DFT results

With PBEsol, we obtain for MgCdZnTe3 (P3m1) a me* of 0.09 m_e.
With PBEsol, we obtain for NaTaN2 (R-3m) a theoretical direct band gap of 1.855 eV.
Calculations on LiPt5 (P6/mmm) with PBEsol yield an elastic tensor component C33 of 427.0 GPa, an elastic tensor component C44 of 71.40 GPa, a Drude ħω_p (rms average over x, y and z) of 5.084 eV, a basal-plane Drude plasma energy ħω_p of 5.081 eV, a c-axis Drude plasma frequency of 5.091 eV and a mean ρ0 × λ over crystal directions of 10.33 10⁻¹⁶ Ω m².
Calculations on Ga2AlAs2Sb (I-4m2) with PBE yield a theoretical bandgap energy of 0.17 eV.
Calculations on AuBaAs (P-6m2) with PBEsol yield a bulk modulus B0 of 60 GPa.
Calculations on TaNbMo2 (P2/m) with PBEsol yield a bulk resistivity at room temperature of 5.5 μΩ cm.
Calculations on fluorite-type PtGa2 with LDA yield an electronic density of states near the Fermi level (within about 0.2 eV) of 0.383 states/eV per atom and an average electron speed at the Fermi level of 10.50 10⁵ m/s.
Calculations on dolomite CaMgC2O6 (R-3) (-2% biaxial strain in the (0001) plane) with PBEsol (remark: doubtful) yield a me* of 1.95 m_e.